Compound  Space group  Functional  Remark  Result
TaReOsAl  F-43m  r2SCAN  -  shear modulus 126 GPa; elastic modulus (E) 328 GPa
K3Mg3Mn2Zn7SbP8  Cm  r2SCAN  -  calculated E_gap 1.0 eV
MgCr2S4  C2/m  r2SCAN+rVV10  -  net spin moment 0.0 Bohr magnetons per atom
CoMnN2  P-4m2  PBEsol  -  formation enthalpy -0.3 eV per atom
CoAl2Se4  I-42m  r2SCAN+rVV10  -  V/N 23 Å^3/atom
La2CoN2  I4/mmm  r2SCAN  the magnetic order is undecided  largest atomic magnetic moment 1.50 Bohr magnetons; volume magnetization μ0M 0.00 T; absolute value of the spin polarization at EF 0.00 %; energy advantage of parallel spin alignment over the best alternative arrangement -1.2 meV per magnetic atom
Au3F8  P21/c  r2SCAN+rVV10  -  compression modulus 33 GPa
MgC2  P42/mnm  r2SCAN+rVV10  -  compression modulus 85 GPa